{"compound": "Rb2Pb2O3", "space_group": "I213", "system": "N on O's site", "method": "the study of a defect (r²SCAN, against HSE06's band edges)", "defect's classical barrier to capture [eV]": 0.52, "peak energy of the emission [eV]": 1.07, "defect's formation energy in mid-gap, under the growth that favours it [eV]": 2.67}
{"compound": "AlSi38BC38N2", "space_group": "No. 6", "system": "scandium on the silicon site", "method": "the study of a defect (r²SCAN, against HSE06's band edges, with one trapped carrier's self-interaction removed)", "defect's classical barrier to capture [eV]": 4.74, "peak energy of the acceptor's emission [eV]": 2.09, "defect's formation energy in mid-gap, under the growth that favours it [eV]": 2.65}